crystal & system & theory & remark & result \\
\hline
α-cristobalite SiO2(101) with 4.9 single silanols per nm² & band of the bend of OH bonded to Si (the highest in wavenumber of 3 such; one mode per cell) at the reacting site before the step Hf-O-H* + TiCl4 → Hf-O-TiCl3* + HCl (earlier: HfCl4 binds at O-H and loses Cl as HCl, then H2O replaces the grafted group's Cl with OH, releasing HCl (three times)), 1.6 nm² cell & GGA-PBEsol & not checked against measurements; rough, from few k-points & infrared intensity (per cell, summed over both in-plane directions) 45 km/mol \\
otherwise H-covered Si(110) & band of the Si-H stretch of SiH bonded to three Si (4 modes per cell) at the reacting site after the step GeCl4(g) → GeCl3* + Cl* (at two bonded surface atoms (bare Si and bare Si)), 1.3 nm² cell & GGA-PBEsol & not checked against measurements; the product may have lower forms; rough, from few k-points & infrared intensity (per cell, summed over both in-plane directions) 160 km/mol \\
amorphous InGaZnO4 with 6.9 OH per nm² & band of the Ga-O stretch of OH bonded to Ga and Mo (one mode per cell) at the reacting site after the step O-H* + MoO2Cl2 → O-MoO2Cl* + HCl, 1.2 nm² cell & rev-vdW-DF2 & not checked against measurements; one small patch, and a learned potential made the glass; the product may have lower forms & infrared intensity (per cell, field normal to the surface) 16 km/mol \\
β-Si$_3$N$_4$(0001) surface terminated with 6.0 NH$_2$ and 6.0 NH per nm² & band of the antisymmetric Hf-N stretch of N bonded to two C and Hf (mixed with the rock of CH3 bonded to N; one mode per cell) at the reacting site after the step N-H* + Hf(NMe2)4 → N-Hf(NMe2)3* + HNMe2, 1.5 nm² supercell & r2SCAN+rVV10 & not checked against measurements; the product may have lower forms; less sure, as it couples to atoms that were held & infrared intensity (per cell, field normal to the surface) 7.3 km/mol \\